V₂Si₂O₈(OH)₂·H₂O (space group P-1), (111) facet | r2SCAN+U+rVV10 | surface energy: 0.26 J/m2
W₃Te₂Se₄ (space group Cm) | G0W0 from r2SCAN (with r2SCAN's spin-orbit coupling added) | calculated least direct gap by G0W0 with spin-orbit coupling: 1.47 eV | calculated excess of the least direct gap over the band gap by G0W0 with spin-orbit coupling: 0.36 eV
Rh₂Pd₃Au₄Hg₂Cd₈ (space group Cmmm) | DFT-r2SCAN | energy of formation: -0.23 eV/atom
IrInSi₃P₄ (space group P1) | DD-r2SCANH with spin-orbit coupling | calculated band gap: 1.81 eV
Cs₄KBiTaO₃ (space group Cmc2₁) | r2SCAN+rVV10 | energy of formation: -1.60 eV/atom
FeWN2 (space group P63mc) | DFT-r2SCAN | energy of formation: -0.40 eV/atom
Ba2NiPtO6 (space group P21/m), no spin | r2SCAN+U | volume: 14.4 Å³/atom
Nb₃OsO (space group Im-3) | DFT-r2SCAN | energy of formation: -0.80 eV/atom